Computed values

* α-cristobalite SiO$_2$(101) with 4.9 Q³ silanols/nm², surface O atom (bonded to Si, and to Co of the adsorbate; 0.3 Å below the adsorbate-free surface's top heavy atom) beside the adsorbed product of the step O-Co(C5H5)* + HCOOH → O-Co(O2CH)* + CpH (earlier: CoCp2 binds at O-H and loses Cp as CpH), coverage 0.61 × 10¹⁴ cm⁻²: PBEsol ΔSCF on r2SCAN+rVV10 geometries (remark: its lab check passed, but had no case like this; the product may have lower forms) core-level O 1s binding energy (from the vacuum level of the adsorbate-free surface, calibrated to one measured line) 536.31 eV, core-level O 1s binding-energy shift (relative to the substrate's own line) -1.63 eV
* fluorine-terminated m-HfO$_2$(001) with a bridging F density of 7.6 nm⁻², Zr atom (bonded to 4 Cl, and to O and F of the surface) of intact adsorbed ZrCl4, coverage 0.95 × 10¹⁴ cm⁻²: r2SCAN+rVV10 (remark: one of several forms of this termination; the surface is metastable, as it has a lower form) shortest bond length Zr-Cl 2.32 Å, longest bond length Zr-Cl 2.53 Å, bond length Zr-O (to the surface) 2.08 Å, bond length Zr-F (to the surface) 2.51 Å, height above the adsorbate-free surface's top heavy atom 1.8 Å